Calculations on a surface Hf atom (bonded to 6 O, and to F of the adsorbate; 1.8 Å below the adsorbate-free surface's top heavy atom) beside intact adsorbed CH3F on hydroxylated m-HfO2(-111) with terminal and bridging OH coverages of 2.3 and 2.3 nm⁻² (surface concentration Γ = 0.76 nm⁻²) with HSE06 ΔSCF on r²SCAN+rVV10 geometries (remark: its lab check passed, but had no case like this; its calibration, in a metal, may not carry over; less sure for a transition metal in a compound) yield a Hf 4f7/2 BE (vs. E_vac of the adsorbate-free surface, one-point calibration to experiment) of 21.59 eV.